Computed values

| Formula | Symmetry | System | Theory | Density of states within about 0.2 eV of the Fermi level [states/eV per atom] |
|---|---|---|---|---|
| monoclinic SrCaN4 (strontium calcium nitride) | #5 | 2 GPa | HSE06 | 0.382 |
| monoclinic ScAg5 intermetallic | #12 | - | HSE06 | 0.392 |
| tetragonal NiBiNO | #129 | - | PBEsol | 0.254 |
| tetragonal In4GeS3 | #139 | - | HSE06 | 0.224 |